bilayer of α-In2Se3-type In2S3 (fourfold side up) on α-In2Se3-type In2S3 (fourfold side down) in AbBcA AcBbA stacking, biaxial strain ε = -4%, site order: bottom to top, uppercase = anion | optB86b-vdW (remark: not checked against measurements; a layer's own planes slip at some shifts, so it may keep its form only by symmetry) | energy relative to AbBcA BaCcB stacking: 80.44 meV per unit cell | interlayer spacing between the facing atomic planes: 3.640 Å
bilayer of α-In2Se3-type Al2Te3 (fourfold side up) on α-In2Se3-type Al2Te3 (fourfold side down) midway between AbBcA BaCcB and AbBcA CbAaC stacking, site order: bottom to top, uppercase = anion | optB86b-vdW (remark: not checked against measurements; sensitive to the choice of valence shells) | energy relative to AbBcA BaCcB stacking: 21.73 meV per unit cell | interlayer spacing between the facing atomic planes: 3.522 Å